Calculated properties

We ran r²SCAN on tetragonal Sr₂AlNbO₆ (P4/mmm) (biaxial ε∥ = -2%, (100) plane) (remark: doubtful) and found that its orientationally averaged effective hole mass (harmonic average) is 1.266 mₑ.
We ran r²SCAN on a sheet of HSnPO₃ (in-plane uniaxial ε = +2.25%, ⊥ shortest lattice translation, other dimensions kept constant) and found that its orientationally averaged effective hole mass (harmonic average) is 1.946 mₑ, its strain-induced change in total energy is 0.065 meV per atom and its uniaxial stress (tension positive) is 0.294 N/m.
We ran GGA-PBE on orthorhombic KBiHf₂O₆ (Amm2) ((001) plane strained biaxially by +2.4%, remaining dimensions unchanged) and found that its orientationally averaged effective hole mass (harmonic average) is 1.905 mₑ and its ⟨σ∥⟩ (tension positive) is 7.731 GPa.
When orthorhombic CdZn₂Te₃ (C222₁) is calculated with r²SCAN, the orientationally averaged effective hole mass (harmonic average) is 0.222 mₑ.
When trigonal ordered GaSe₀.₆₂₅S₀.₃₇₅ (P3m1) is calculated with r2SCAN+D3(BJ), the orientationally averaged effective hole mass (harmonic average) is 0.392 mₑ.
When monoclinic Li₆SiMoO₈ (Pm) (biaxial ε∥ = +1.5%, (001) plane) is calculated with GGA-PBE (remark: doubtful), the orientationally averaged effective hole mass (harmonic average) is 7.090 mₑ.
We ran GGA-PBEsol on rhombohedral HgB₂TiO₆ (R3̄) and found that its orientationally averaged effective hole mass (harmonic average) is 0.956 mₑ.
When 27R-SiC (uniaxial strain ∥ [11̄00]: -2.4%) is calculated with GGA-PBEsol, the orientationally averaged effective hole mass (harmonic average) is 0.666 mₑ, the strain-induced change in total energy is 8.892 meV per atom and the uniaxial stress (tension positive) is -11.43 GPa. Experiment gives unstrained SiC (phase not stated) a hole mass of 1 m_e.
When tetragonal Sc₃Ge₂N₃O₄ (I4̄m2) (in the Sc₃Si₂N₃O₄ lattice) is calculated with GGA-PBEsol (remark: doubtful), the orientationally averaged effective hole mass (harmonic average) is 1.080 mₑ.
When zinc-blende ZnO is calculated with GGA-PBEsol, the orientationally averaged effective hole mass (harmonic average) is 0.336 mₑ. When ZnO (wurtzite, P63mc) is measured, the hole mass is 0.59 m_e (single value).
We ran r²SCAN on tetragonal Ca₂TiSnO₆ (P4mm) (in the Pb₂TiSnO₆ lattice) (remark: doubtful) and found that its orientationally averaged effective hole mass (harmonic average) is 1.623 mₑ.
We ran PBE+D3 on tetragonal Mg₂ZnCdO₄ (P4̄m2) (uniaxial strain ∥ [110]: +2%) (remark: doubtful) and found that its orientationally averaged effective hole mass (harmonic average) is 0.702 mₑ.
When alpha-AsS (+3.6% shear, axes [010] and [001]) is calculated with LDA, the orientationally averaged effective hole mass (harmonic average) is 1.172 mₑ.
When tetragonal Sr₂TiSnO₆ (I4/m) (biaxial ε∥ = -1.2%, (001) plane) is calculated with GGA-PBE (remark: doubtful), the orientationally averaged effective hole mass (harmonic average) is 1.833 mₑ.
When hexagonal ordered Hg₀.₅Zn₀.₅S (P6₃mc) is calculated with PBE+D3(BJ), the orientationally averaged effective hole mass (harmonic average) is 0.227 mₑ.
When hexagonal Ge₃Hf₃N₈ (P6̄) (biaxial ε∥ = -3%, (0001) plane) is calculated with r²SCAN, the orientationally averaged effective hole mass (harmonic average) is 1.626 mₑ and the ⟨σ∥⟩ (tension positive) is -7.370 GPa.
When monoclinic AlB₅P₆ (Cm) is calculated with GGA-PBE, the orientationally averaged effective hole mass (harmonic average) is 0.305 mₑ.
We ran LDA on monoclinic Al₄P₂AsSb (Cm) and found that its orientationally averaged effective hole mass (harmonic average) is 0.273 mₑ.
When trigonal LaYO₃ (P3m1) ((101̄0) plane strained biaxially by +4.5%, remaining dimensions unchanged) is calculated with r²SCAN (remark: doubtful), the orientationally averaged effective hole mass (harmonic average) is 1.339 mₑ.
We ran r²SCAN on Ba2SrTi3O9 (Cmmm) (at 10 GPa) (remark: doubtful) and found that its orientationally averaged effective hole mass (harmonic average) is 1.142 mₑ.
We ran revPBE on tetragonal ordered Hf₀.₂₅Zr₀.₇₅S₂ (P4̄m2) and found that its orientationally averaged effective hole mass (harmonic average) is 0.401 mₑ.
When cubic BaZrO₃ (Pm3̄m) is calculated with GGA-PBE (remark: doubtful), the orientationally averaged effective hole mass (harmonic average) is 1.233 mₑ.
We ran optB88-vdW on trigonal BeZnSeTe (P3m1) and found that its orientationally averaged effective hole mass (harmonic average) is 0.333 mₑ, its shear modulus (VRH average) is 31.12 GPa, its VRH-averaged elastic modulus E is 78.95 GPa, its c11 is 97.58 GPa and its c12 is 35.96 GPa.
When orthorhombic Sn₂SiGeO₈ (Immm) (biaxial ε∥ = +2%, (001) plane) is calculated with r²SCAN, the orientationally averaged effective hole mass (harmonic average) is 1.444 mₑ.
When cubic LaAlO₃ (Pm3̄m) (biaxial ε∥ = -1%, (111) plane) is calculated with GGA-PBEsol (remark: doubtful), the orientationally averaged effective hole mass (harmonic average) is 0.898 mₑ.
We ran GGA-PBE on tetragonal TiSiO₄ (P4₁22) (remark: doubtful) and found that its orientationally averaged effective hole mass (harmonic average) is 1.468 mₑ.
When tetragonal ZrPCl (P4̄m2) (P = 2 GPa) is calculated with vdW-DF-cx, the orientationally averaged effective hole mass (harmonic average) is 0.938 mₑ.
When monoclinic LaLuY₂O₆ (Pm) (uniaxial strain ∥ [010]: -2%) is calculated with WC (remark: doubtful), the orientationally averaged effective hole mass (harmonic average) is 1.062 mₑ.
When Sn2GeSeTe2 (P3m1) is calculated with GGA-PBE, the orientationally averaged effective hole mass (harmonic average) is 0.148 mₑ.
We ran GGA-PBE on monoclinic Ga₂Al₂Sb₃As (Cm) (remark: doubtful: the gap is so narrow that the bands may be inverted) and found that its orientationally averaged effective hole mass (harmonic average) is 0.068 mₑ.
We ran r²SCAN on BaSrTi2O6 (Fm-3m) (-1% uniaxial strain along [110]) (remark: doubtful) and found that its orientationally averaged effective hole mass (harmonic average) is 1.168 mₑ.
When Al6PAs5 (Pm) (-4.5% biaxial strain in the (001) plane) is calculated with rSCAN, the orientationally averaged effective hole mass (harmonic average) is 0.294 mₑ.